| formula | symmetry | method | conduction-band effective mass [m0] |
|---|---|---|---|
| Na2InBiCl6 | R3 | PBEsol | 1.25 |